First-principles data

formula, system, functional, remark, result
W(110) (clean surface), "(2,4-dimethylpentadienyl)(ethylcyclopentadienyl)ruthenium adsorbed, simulation cell cross-section 1.13 nm²", transition-state theory on r2SCAN+rVV10, crowded by its periodic images; the adsorbed molecule has a nearly broken bond, Arrhenius activation energy of molecular desorption (250 °C) 4.61 eV; log10 of the prefactor of molecular desorption in s⁻¹ (250 °C) 20.0; log10 of the rate constant of molecular desorption in s⁻¹ (150 °C) -34.9; log10 of the rate constant of molecular desorption in s⁻¹ (250 °C) -24.3; log10 of the rate constant of molecular desorption in s⁻¹ (350 °C) -17.2; log10 of the rate constant of molecular desorption in s⁻¹ (450 °C) -12.1
amorphous SiO₂ with 4.1 OH per 100 Å² of surface, "Mo(C6H6)2 adsorbed on a full inhibitor layer of bis(dimethylamino)dimethylsilane (bound by SiMe2(NMe2)2 + H* → SiC4H12N* + C2H7N; 2.1 per nm²), simulation cell cross-section 1.45 nm²", transition-state theory on optB88-vdW//r2SCAN+rVV10, not checked against measurements; a structure isn't fully relaxed; one patch of a glass that a learned potential made; the slab has a lower form; with estimated vibrations, Arrhenius activation energy of molecular desorption (250 °C) 0.89 eV; log10 of the rate constant of molecular desorption in s⁻¹ (150 °C) 5.8; log10 of the rate constant of molecular desorption in s⁻¹ (250 °C) 7.9; log10 of the rate constant of molecular desorption in s⁻¹ (350 °C) 9.2